Simulation summary

Compound & Symmetry & System & Functional & Result \\
\hline
SrNi2Sb2 & I4/mmm & (001) surface, no spin & r2SCAN+rVV10 & E$_{surf}$ 0.91 J/m2 \\
SrPb3S4 & Cmmm & - & HSE06+D3 & computed band-gap energy 1.05 eV \\
Cu16Zn7FeSn8S32 & I-4 & - & HSE06 & computed band-gap energy 1.29 eV \\
AlGaMgO$_4$ & P4$_1$22 & substitutional Li impurity at the Mg site & r2SCAN, against HSE06's band edges & energy of the defect's acceptor level (E$_{VBM}$ = 0) 1.73 eV; depth ΔE of the deepest defect level from the closer of E$_c$ and E$_v$ 1.73 eV \\
SnZnSbP & Cc & - & HSE06 & computed band-gap energy 0.88 eV \\
Nb$_4$As$_3$ & Cmcm & (001)-oriented surface, slab: large & RPBE & RPBE adsorption energy of H -0.82 eV \\
Mn$_4$Zr$_3$Ge$_4$ & Immm & (121)-oriented surface & RPBE & RPBE adsorption energy of H -0.79 eV; RPBE adsorption energy of S -2.54 eV; hydrogen adsorption energy minus sulfur adsorption energy calculated with the RPBE functional 1.74 eV \\
Zn$_2$CdO$_3$ & Cmc2$_1$ & - & HSE06 & computed band-gap energy 1.88 eV \\
CuIrHf & Imma & (121)-oriented surface & r2SCAN & E$_{surf}$ 2.22 J/m2 \\
In$_4$CdSb$_4$Se & R3m & Fe at an interstitial site & the study of a defect (r2SCAN+rVV10, against HSE06's band edges) & formation energy of the defect with the Fermi level at mid-gap, under growth conditions that favour it 2.12 eV; ΔE$_f$ of the interstitial (E$_F$ at mid-gap, μ of the pure element) 2.12 eV \\
NiMg$_2$Sc & Cmcm & - & r2SCAN & density ρ 3.34 g/cm^3; decomposition energy ΔE$_d$ (compound minus competing phases) 62 meV/atom; cohesive energy E$_c$ 3.20 eV per atom; total density of states (TDOS) at E$_F$ 0.71 per eV per atom \\
chalcopyrite magnesium germanium phosphide & - & substitutional Si impurity at the P site & the study of a defect (r2SCAN, against HSE06's band edges) & formation energy of the defect with the Fermi level at mid-gap, under growth conditions that favour it 2.27 eV \\